We ran RPBE on Zn diffusion along the symmetric tilt grain boundary of hcp Ru with boundary plane (11-21) and tilt axis [1-100] (remark: the same calculation in r2SCAN missed its lab check) and found that its substitutional Zn energy relative to the most stable Zn site there is 0.00 eV and its substitutional zinc–ruthenium vacancy pair energy relative to the most stable zinc state there is 1.64 eV. When Zn diffusion along the coincidence interface of Mo(001) with TiN(001) (8:9 heterointerface supercell, azimuthal angle 45°, misfit strain of -0.7% and -0.7% accommodated in TiN) is calculated with DFT-r2SCAN (remark: this method missed its lab check; an idealized interface), the substitutional Zn energy relative to the most stable Zn site there is 0.00 eV. When zinc diffusion along the CSL heterointerface of Rh(111) and Al-terminated α-phase Al2O3(0001) (3:1 heterointerface supercell, azimuthal angle 30°, misfit strain of -2.2% and -2.2% accommodated in Al2O3) is calculated with DFT-r2SCAN (remark: this method missed its lab check; an idealized interface; the cell's two interfaces act on each other across the thin layer), the substitutional Zn energy relative to the most stable Zn site there is 0.00 eV and the substitutional zinc–rhodium vacancy pair energy relative to the most stable zinc state there is 0.51 eV.